Simulation summary

Crystal & Space group & Case & Theory & Remark & Result \\
\hline
SiH(NMe2)3 adsorbed on hydroxylated α-Al2O3(0001), with 15.3 bridging OH per nm² & - & molecular adsorption, coverage 0.73 nm⁻² & rev-vdW-DF2//r2SCAN+rVV10 & not checked against measurements & adsorption energy (negative if bound) -0.77 eV \\
an N vacancy with added 2 F near the interface of Si3N4 on Si(001) & - & 0.1 Å into the Si from interface 1 & HISS & one site in one model; not checked against measurements & passivation reaction energy (negative if exothermic) exchanging atoms with F2 molecules (Fermi level at mid-gap of Si) -10.08 eV; passivation reaction energy (negative if exothermic) from 2 HF, releasing H2 (Fermi level at mid-gap of Si) -4.00 eV \\
HfO$_2$ + 6.25 at.% Y + 6.25 at.% Ta (cation basis), orthorhombic Pbca, antipolar & - & zero pressure, one Hf$_{28}$Y$_2$Ta$_2$O$_{64}$ SQS & HSE06 on r2SCAN+rVV10 geometries & not checked against measurements & energy relative to the polar Pca21 phase -12.7 meV per formula unit \\
SiF$_3$ adsorbed on Mo(321) with an Si precoverage of 16.2 nm⁻² & - & supercell area of 1.11 nm² & optB88-vdW//rev-vdW-DF2 & the same calculation in rev-vdW-DF2 missed its lab check on clean surfaces & formation energy (against HF(g), SiH4(g) and H2(g)) -4.40 eV; change in adsorption energy from the clean surface (positive if weaker) 1.04 eV \\
amorphous In-Ga-Zn-O (In:Ga:Zn = 1:3:2) & - & Ga atom (neighbours O at 1.86, 1.87, 1.91, 1.92 and 2.10 Å; nearest metal Ga at 2.80 Å; 2.49 Å from the defect) at interstitial H (charge +1; as a hydroxyl; nearest metals Ga at 2.5 Å, In at 2.6 Å, Zn at 2.7 Å, Ga at 2.9 Å and Ga at 3.3 Å) & r2SCAN ΔSCF & not checked against measurements; a learned potential made the glass; without the cell's charged background, about 0.2 eV higher per unit of positive charge & core-level Ga 2p binding-energy shift (relative to its element's mean in the defect-free film) -0.02 eV \\
amorphous In-Ga oxide (In:Ga = 1:1) & - & O atom (neighbours Ga at 1.88 Å (which has 5 O), Ga at 1.89 Å (4 O), In at 2.17 Å (5 O)), defect-free, quenched sample 1, 1 eV broadening, energy scale calibrated to ZnO's measured peak & LAK with a full core hole on r2SCAN geometries & not checked against measurements; a learned potential made the glass & peak cross-section of the O K-edge absorption (1st of 3 peaks) 1.12 Mb; peak cross-section of the O K-edge absorption (2nd of 3 peaks) 0.74 Mb; peak cross-section of the O K-edge absorption (3rd of 3 peaks) 0.47 Mb \\
gaseous Mo((CH3)3CN)2Cl2 & - & 10 Pa diluted in 100 Pa N$_2$ & unimolecular rate theory on r2SCAN-D4//PBE0-D3(BJ) & the same calculation in ωB97M-V missed its lab check on main-group rates & log10 of an upper bound on the total one-step unimolecular decomposition rate in s⁻¹ (100 °C) -12.2; log10 of an upper bound on the total one-step unimolecular decomposition rate in s⁻¹ (200 °C) -5.4; log10 of an upper bound on the total one-step unimolecular decomposition rate in s⁻¹ (300 °C) -0.9; log10 of an upper bound on the total one-step unimolecular decomposition rate in s⁻¹ (400 °C) 2.2; temperature at which an upper bound on the total one-step unimolecular decomposition rate reaches 0.01 s⁻¹ 275 °C \\
pseudomorphic Ir on W(110) & - & - & GGA-PBEsol & the same calculation in r2SCAN+rVV10 missed its lab check on wetting & energy per atom to add monolayer 1 from the unstrained bulk metal (negative if it wets) -0.54 eV; energy per atom to add monolayer 2 from the unstrained bulk metal 0.58 eV; energy per atom to add monolayer 3 from the unstrained bulk metal 0.29 eV; change in surface energy from the first monolayer, against the bulk metal -1.23 J/m²; binding energy per atom of the first monolayer against free atoms (positive if bound) 8.92 eV; energy per atom to bury the first monolayer under the substrate's top layer 0.63 eV \\
the reaction WO2Cl2* + Si* → WO2Cl* + SiCl* on Si-terminated tetragonal WSi2(112) & - & - & r2SCAN+rVV10//rev-vdW-DF2 & this method puts whole depositions too far uphill & reaction energy (each species adsorbed separately) -0.47 eV \\
peracetic acid (PAA) oxidation of the Si–Si bond of the Si model cluster SiH(SiH$_3$)(OH)–SiH$_3$ in aqueous solution & - & extra explicit H2O: 3, etchant: 1 mol/L, reaction type: multistep oxidation & PBE0-D3(BJ)/SMD//B3LYP-D4 & this method missed its lab check & Gibbs energy barrier at 25 °C (largest rise from the reactants or any minimum reached first) 75.3 kJ/mol; log10 of the Eyring rate per bond in s⁻¹ (25 °C, 1 mol/L of etchant) -0.4 \\
α-cristobalite SiO2(101) with 4.9 single silanols per nm² & - & etch step (*O)2Si(OH)2 + H2O(g) + NH3(g) → (*O)Si(OH)3 + *OH + NH3(g) (H2O breaking the Si-O back bond, with NH3 as the proton's relay; once the site has reacted with 1 H2O), 1.63 nm² cell & r2SCAN+rVV10 & - & highest occupied level of the slab (before the step, relative to vacuum) -8.41 eV; lowest unoccupied level of the slab (before the step, relative to vacuum) -1.82 eV; highest occupied level of the slab (after the step, with any gaseous product gone, relative to vacuum) -7.68 eV; lowest unoccupied level of the slab (after the step, with any gaseous product gone, relative to vacuum) -1.50 eV \\
CCHCHCCC on Al/Ir-terminated IrAl(110) & - & - & optB88-vdW//rev-vdW-DF2 & the same calculation in rev-vdW-DF2 missed its lab check & formation energy (against CH4(g) and H2(g)) 8.52 eV \\
the gas-phase reaction TiCl3Br → TiCl3 + Br & - & - & a collision-limit estimate on CCSD(T)//PBE0-D3(BJ) & not checked against measurements & log10 of an upper bound on the high-pressure rate constant in s⁻¹ (200 °C) -17.7; log10 of an upper bound on the high-pressure rate constant in s⁻¹ (300 °C) -11.7; log10 of an upper bound on the high-pressure rate constant in s⁻¹ (400 °C) -7.5 \\
cobalt disilicide & Fm$\bar{3}$m, No. 225 & free-standing (100) slab, 0.71 nm thick,, 5 atomic layers, Si-terminated on both sides, ordered H adlayer of 7.1 atoms/nm² on the top surface, T = 300 K, transport along [011] & r²SCAN & not checked against measurements & ballistic conductance per width (Fermi level shifted by -0.2 eV) 7.87 G₀/nm; ballistic conductance per width (Fermi level shifted by -0.1 eV) 6.89 G₀/nm; ballistic conductance per width (Fermi level shifted by +0.1 eV) 6.85 G₀/nm; ballistic conductance per width (Fermi level shifted by +0.2 eV) 7.07 G₀/nm \\
MIM structure with a monoclinic HfO$_2$(010) dielectric, TiN(001) electrodes and 7.5 × 10¹⁴ cm⁻² of excess O & - & O atom (bonded to 4 Hf at 2.13 to 2.37 Å; 2.0 Å from the defect's centre; 4.5 Å into the monoclinic HfO2(010) from the electrode's outer plane) at an O vacancy (4.4 Å into the monoclinic HfO2(010) from the electrode's outer plane) in a stack & r²SCAN & one small model of the interface & Bader charge of O (ground state) -1.42 e; gain of electrons on the atom with a core hole (in the bands within about 1 eV of the Fermi level) 0.00 \\
Ca-Hf co-doped wurtzite AlN with 4.17% Ca and 4.17% Hf on the cation sites & - & zero stress, one Al$_{44}$Ca$_2$Hf$_2$N$_{48}$ SQS supercell, best unconstrained minimum-energy path found for switching 48 f.u. & r²SCAN & not checked against measurements & switching barrier 76.3 meV per formula unit \\
gaseous 1-dimethylamino-2-propanol (Hdmap) & - & N atom (bonded to 3 C), isolated molecular species & r2SCAN+rVV10 & - & shortest bond length N-C 1.45 Å; longest bond length N-C 1.46 Å \\
bare (100)-oriented copper surface & - & ordered monolayer of the phosphonic acid C12H11O3P (R-PO(OH)2 → RPO3H* + ½ H2, R = biphenyl-4-yl), 5.26 × 10¹⁴ molecules/cm², 2 per cell & BEEF-vdW on rev-vdW-DF2 geometries & not checked against measurements & work function of the uncoated surface 4.74 eV \\
amorphous In-Ga-Zn oxide (In:Ga:Zn = 3:2:1) & - & In atom (bonded to 6 O; 2.70 Å from the defect) at an O vacancy holding two H (charge +2; as one H on metal and a hydroxyl; the missing O was bonded to 2 In, 1 Ga and 1 Zn; nearest metals Ga at 1.9 Å, Zn at 2.4 Å, In at 2.7 Å, In at 3.0 Å and In at 3.7 Å) & LAK on r2SCAN geometries & such values missed their lab check, which had only other elements; a learned potential made the glass; the sign means little, as η is near 1 & quadrupole coupling C_Q of ¹¹⁵In -243 MHz \\
gaseous BH2(OtBu) & - & name: (tert-butoxy)borane & binary-encounter-Bethe (BEB) theory on Hartree-Fock orbitals with an ωB97M-V threshold & not checked against measurements & total electron-impact ionization cross section at 12 eV 0.162 Å²; total electron-impact ionization cross section at 15 eV 0.940 Å²; total electron-impact ionization cross section at 20 eV 3.83 Å²; total electron-impact ionization cross section at 30 eV 8.59 Å²; total electron-impact ionization cross section at 50 eV 12.8 Å²; total electron-impact ionization cross section at 70 eV 13.9 Å² \\
bare Ru(0001) & - & ordered monolayer of the alcohol C18H38O (R-OH → RO* + ½ H2, R = octadecyl), 4.54 molecules per nm², 2 per cell & optB88-vdW on rev-vdW-DF2 geometries & this kind of calculation missed its lab check; such changes were mostly too negative; noisy by about 0.05 eV & change in work function on coating -1.80 eV \\
H$_{12}$Si$_{108}$ model of a-Si:H with 10% H & - & one H2O molecule, in the bottleneck ring (8 Si) of one supercell, centered 1.77 Å from the nearest atom of the undistorted network, nearest contact 1.91 Å (O–Si) & rev-vdW-DF2 on r2SCAN+rVV10 geometries & not checked against measurements; a learned potential made the glass; bonds of the glass change; for the intact gas, which may also react with the glass; a lower path may be missing & barrier to permeation (highest point of the easiest path through the glass, relative to the free gas) 2.50 eV; barrier to diffusion (highest point of the easiest path through the glass, relative to the lowest site) 3.07 eV \\
conversion of adsorbed WCl$_5$ and adsorbed boron into adsorbed WCl$_4$ and adsorbed BCl on W(110) & - & - & RPBE//rev-vdW-DF2 & the barrier may be far too high, as the path may not begin at the reactant's lowest pose; only an estimate, as no saddle converged & activation barrier from the separately adsorbed reactants 0.60 eV \\
low-density a-InGaZnO$_4$ (4.75 g/cm³) with interstitial O & - & - & HSE & a learned potential made the glass; not checked against measurements, and a related check on crystals missed & standard deviation over sites of the transition level (0/-2) 0.19 eV; standard deviation over sites of the transition level above valence band (0/-2) 0.25 eV \\